Calculated properties

crystal	system	method	remark	result
CCCHCHCO* → CHCHCC* + CO* on Ir(100)	-	RPBE//rev-vdW-DF2	-	intrinsic activation energy of the surface step, from the adsorbed reactant 0.35 eV
the reaction CH3CH2I* → C2H5* + I* on Mo(110) precovered with 1.7 PhEt per nm²	1.75 nm² cell, PhEt: ethylbenzene	r²SCAN+rVV10//rev-vdW-DF2	the same calculation in rev-vdW-DF2 missed its lab check on clean surfaces' barriers; a structure isn't fully relaxed; the search may have missed a lower arrangement of the layer	intrinsic activation energy of the surface step, from the adsorbed reactant 0.09 eV; E_a,rev (from separately adsorbed products) 2.38 eV